DFT results

1. low-cristobalite SiO2(101) carrying 4.9 single (Q³) SiOH groups per 100 Å², reaction O-BEt2* + NH3 → O-BEt(NH2)* + C2H6 (co-reactant's ligand exchange; following O-H* + BEt3 → O-BEt2* + C2H6; the grafted B is bonded to one O of the surface), 1.63 nm² supercell: r²SCAN+rVV10 (remark: charges from the smooth valence density) Bader charge on the reacting O atom in the transition state -1.51 e, Bader charge on the reacting B atom in the transition state 2.12 e, Bader charge on the reacting C atom in the transition state -0.57 e, Bader charge on the reacting N atom in the transition state -1.49 e